crystal & space group & method & formation energy per atom [eV/atom] \\
\hline
bromine chloride & P$\bar{1}$, No. 2 & r2SCAN+rVV10 & -0.05 \\
spinel manganese cobaltite & - & r2SCAN+U & -1.50 \\